Computed values

compound  system  method  remark  ¹⁷O QCC (C_Q) [MHz]
amorphous indium-zinc oxide (1:1 In:Zn)  O atom (bonded to 4 In; 2.35 Å from the defect) at an O vacancy (charge 0; the missing O was bonded to 4 In; nearest metals In at 1.9 Å, In at 2.1 Å, In at 2.2 Å, In at 2.4 Å and Zn at 3.5 Å)  LAK on r²SCAN geometries  such values missed their lab check; a learned potential made the glass; it may ionize in a larger cell  2.09